{"compound": "orthorhombic Ba3PdGa3", "space_group": "Cmcm, no. 63", "method": "r2SCAN meta-GGA", "atomic volume [Å^3/atom]": 29.8}
{"compound": "orthorhombic Ta2Pt3Se8", "space_group": "Pbam, no. 55", "method": "r2SCAN meta-GGA", "atomic volume [Å^3/atom]": 23.4}
{"compound": "monoclinic NaTcBr5", "space_group": "C2/c, no. 15", "method": "r2SCAN+rVV10", "atomic volume [Å^3/atom]": 28.5}
{"compound": "monoclinic Na2CrCl6", "space_group": "P2_1/c, no. 14", "method": "r2SCAN+U", "atomic volume [Å^3/atom]": 23.1}